Computed values

Task: estimate the LDA result for Rh₂CoPtAl₄ in R3̄m (+2% biaxial strain in the (0001) plane, other dimensions held).
Answer: magnetic moment per atom 0.1 μB/atom

Q: What does MACE-MPA-0 (machine-learned potential) give for SrZnSi₂O₆ in R3̄?
A: The second-order elastic constant C44 is 26.83 GPa, the ν_VRH is 0.293, the longitudinal sound speed in the polycrystalline material is 7.093 km s⁻¹, the vt (polycrystal) is 3.836 km s⁻¹ and the Debye temperature from elastic constants is 549.3 K.